{"compound": "In_As near the HfO₂/InAs(001) interface with In termination of the InAs", "system": "site 8.2 Å inside InAs from interface 1, where the upper (001) face of InAs, terminated by cations, meets HfO₂, with 4 In nearest neighbours", "method": "HSE06", "remark": "one site in one model; this method missed its lab check", "isotropic In-115 hyperfine coupling of the atom with the most spin (charge state -1) [MHz]": -83.6}